Computed values

- Mg4CdHgSn2Se8 (Pm), same cell size and shape as Mg4CdHgZn2Se8: HSE06 (remark: doubtful: a control may not isolate what it is meant to, or may not be quite as described) calculated Eg (direct) 0.773 eV
- HgSb2SeSCl2 (Cm), +2% biaxial strain in the (100) plane: PBEsol+D3 calculated Eg (direct) 1.216 eV
- Mg2Cd2HgTe5 (Cm), -1% biaxial strain in the (001) plane: r2SCAN calculated Eg (direct) 1.389 eV
- polar orthorhombic HfO2 (Pca21): optB88-vdW calculated Eg (direct) 4.618 eV; vs measured: HfO2 (phase not stated): smallest direct gap 5.9 eV